Calculated properties

Sc2Te2ClBr (space group Cm) | vdW-DF-cx (remark: doubtful: it includes the strain energy of another functional's geometry) | E_form -1.58 eV per atom
SnSiAs2 (space group I-42d) | rMS-RPBEl | optical reflectance for 589 nm light 58.21 % | refractive index at a wavelength of 589 nm 4.026 | optical constant k at λ = 589 nm 3.644 | refractive index at a wavelength of 193 nm 0.953 | optical constant k at λ = 193 nm 2.265
Bi2GaSbTe6 (space group Pm), Pm configuration, 50% heteroatomic pairs | r2SCAN+rVV10 | energy relative to the Pm ordering with 30% unlike pairs -3.942 meV/atom
Sc4IrCu3 (space group I4/mmm), I4/mmm configuration, 50% heteroatomic pairs | PET-MAD-S 1.6 (machine-learned potential) | modulus of rigidity (Hill average) 45.84 GPa | modulus of elasticity (Hill average) 118.4 GPa | highest Gamma-point phonon wavenumber of the calculated cell 253.7 cm^-1 | relative energy E_rel (reference: P4/mmm ordering) 6.302 meV/atom | Poisson's ratio from the Hill-averaged bulk and shear moduli 0.292 | isotropic aggregate VP 4.752 km s⁻¹
MnRu4Pb3 (space group I4/mmm), +1.6% (001) biaxial strain | PBEsol | net magnetic moment μ 0.00 μB per atom
SnGeS2Se2 (space group Cm), -1% (100) biaxial strain | r2SCAN+D3(BJ) | atomic volume 22.6 Å³ per atom
Ta5WMn4 (space group P4/mmm) | HSE06 | atomic volume 14.7 Å³ per atom
BaPbRhGe2 (space group I4mm) | SevenNet-l3i5 (machine-learned potential) | modulus of rigidity (Hill average) 17.36 GPa | modulus of elasticity (Hill average) 47.80 GPa | elastic stiffness c11 98.22 GPa | elastic stiffness c12 48.81 GPa | elastic stiffness c13 51.70 GPa | elastic stiffness c33 83.21 GPa
HfFeNiSi2 (space group I-4m2) | PBEsol | electronic density of states near the Fermi level (within about 0.2 eV) 0.583 states/eV per atom | modulus of rigidity (Hill average) 104.1 GPa | modulus of elasticity (Hill average) 266.1 GPa | elastic stiffness c11 303.0 GPa | elastic stiffness c12 143.0 GPa | elastic stiffness c13 143.5 GPa
C17H22O5S (space group P1), pressure: 6 GPa | optB86b-vdW (remark: doubtful) | electron band mass 8.89 m_0
gallium antimonate (space group C2/m) | r2SCAN | atomic volume 12.4 Å³ per atom
MgTaRuPt (space group F-43m) | HSE06 | electronic density of states near the Fermi level (within about 0.2 eV) 0.615 states/eV per atom | average vF 4.530 10⁵ m/s
magnesium cyanamide (space group R-3m), -0.5% (11-20) biaxial strain | LDA | hole eff. mass (directional harmonic avg.) 1.136 m_0 | E_strain 0.506 meV/atom | mean in-plane stress (negative in compression) -1.569 GPa
Sc2In2Al3N7 (space group Cm) | HSE06 | computed energy gap 3.04 eV
MgHf2B6 (space group P6/mmm) | PET-MAD-S 1.6 (machine-learned potential) | atomic volume 9.7 Å³ per atom
CrCo2NiN (space group P4/mmm) | BEEF-vdW | net magnetic moment μ 0.97 μB per atom